Task: estimate the rev-vdW-DF2 result for the band of the antisymmetric C-H stretch of CH2 bonded to C and N (the lower in wavenumber of 2 such; one mode per cell) at the reacting site after the step O-H* + Hf(NEtMe)4 → O-Hf(NEtMe)3* + HNEtMe on Si(100)-(2×1) with 0.5 ML OH and 0.5 ML H (one of each on every dimer, OH all on one side of the row) (1.2 nm² supercell) (remark: not checked against measurements; the product may have lower forms).
Answer: per-cell infrared absorption intensity for light polarized normal to the surface 8.6 km/mol

Q: What does PBEsol give for the band of the C-H stretch of CH bonded to two C and Hf (8 modes per cell) at the reacting site after the step O-H* + Hf(MeCp)2Me(OMe) → O-Hf(MeCp)2(OMe)* + CH4 on α-cristobalite SiO2(101) with 4.9 single silanols per nm² (1.6 nm² cell) (remark: not checked against measurements; the product may have lower forms; rough, from few k-points)?
A: The in-plane infrared intensity I_x + I_y per cell is 80 km/mol.